DFT results

ordered Ta0.75Nb0.25C in Cmmm, No. 65 was studied in DFT (r2SCAN) (remark: doubtful: it includes the strain energy of another functional's geometry), where its ΔE relative to the I4/mmm configuration equals -0.863 meV atom⁻¹.